DFT results

HfSSe/ZrS₂ heterobilayer (HfSSe on top, ordered S-Hf-Se from the bottom) under interlayer sliding from AbC AbC to AbC BcA stacking, sites lettered from the bottom, anions in capitals, strained to a common lattice by LDA (remark: not checked against measurements; the LDA lacks long-range dispersion) → interlayer binding energy in AbC AbC stacking 12.43 meV/Å^2
reaction AlH(dmap)* → AlH* + dmap* on Al/Cu-terminated η2-CuAl(001) (axes b < c < a), dmap: 1-dimethylamino-2-propoxide by optB88-vdW//rev-vdW-DF2 (remark: this method puts whole depositions too far uphill) → reaction energy E_rxn, non-interacting separate adsorbates 0.32 eV
Ru₂Al₃ (space group I4/mmm, no. 139), unsupported Ø 0.75 nm nanowire with [100] axial orientation, made, 10 atoms per repeat, as Al6Ru4 by RPBE on rescaled r2SCAN geometries (remark: functionals differ widely on its moments) → electronic density of states at the Fermi energy, N(EF) 0.933 states/(eV atom)
boron at the coincidence-lattice interface of copper (111) with the aluminum-terminated (0001) face of α-phase Al₂O₃, one solute atom per 0.72 nm², matched at 13:4 surface cells, rotated by 13.9°, Al2O3 strained by -4.2% and -4.2% by RPBE (remark: the same calculation in r2SCAN missed its lab check; an idealized interface, with no sites tried inside the Al2O3; the cell's two interfaces act on each other across the thin layer; a lower, rearranged form isn't counted; the fracture surfaces are metastable) → ΔW_sep per solute atom (Rice-Wang), solute on the Cu fracture surface, negative for embrittlement 1.25 eV
bare β-Mo2N(001), etch step Cl2(g) → 2 Cl (each on 2 Mo) (Cl2 breaking its Cl-Cl bond), 1.44 nm² cell by RPBE//r2SCAN+rVV10 (remark: not checked against measurements; its electronic state is in doubt; r2SCAN+rVV10's magnetism here may be an artefact; the surface is metastable, as it has a lower form) → energy of reaction, separated reactants to product -4.49 eV
SiHCl₂* on Si-precovered Ni-terminated δ-Ni₂Si(100) (cell axes ordered b < a < c, 13.4 Si per nm²), 1.05 nm² cell by optB88-vdW//rev-vdW-DF2 (remark: the same calculation in rev-vdW-DF2 missed its lab check on clean surfaces; the surface itself rearranges) → formation energy (gas-phase references: HCl, SiH₄, H₂) -2.75 eV, change in adsorbate binding energy from the clean surface (positive = weakened, negative = strengthened) 0.48 eV
amorphous SiO2 with 4.1 OH per nm², band of the Si-O stretch of OH bonded to Si (mixed with the bend of OH bonded to Si; motion of the slab's own bonds; the higher in wavenumber of 2 such; one mode per cell) at the reacting site after the step O-H* + O-MoCl4* → (O)2MoCl3* + HCl (earlier: MoCl5 binds at O-H and loses Cl as HCl), 1.5 nm² cell by r2SCAN+rVV10 (remark: such values missed their lab check in r2SCAN+rVV10; one small patch, and a learned potential made the glass; the product may have lower forms) → harmonic normal-mode frequency 1065 cm^-1
O-covered Ir(111) (0.25 ML, fcc sites, 2×2), N atom (bonded to 2 C and Si, and to Ir of the surface) of intact adsorbed SiH3(NMe2), coverage 0.98 per nm² by r2SCAN+rVV10 (remark: at best metastable, as a reacted form is lower) → bonded N–C distance 1.49 Å, bonded N–Si distance 1.82 Å, interatomic distance of the N-Ir bond (adsorbate to substrate) 2.28 Å, vertical distance above the highest heavy atom of the adsorbate-free surface 1.2 Å